Compound; Symmetry; System; Functional; Mean distance from H to 2 Si neighbours (for the defect's H) [Å]
β-trisilicon tetranitride; P6_3/m; hydrogen interstitial, q = -1, point group Cs; RPBE at r²SCAN's lattice; 1.600